Simulation summary

triclinic KBa₈Cu₃As₇O₃₂S [No. 1] / r²SCAN+U (remark: the magnetic order is undecided) / magnetic moment: 0.02 μB/atom
orthorhombic ScBO₃ [No. 63] / DFT (r2SCAN) / formation energy: -3.25 eV/atom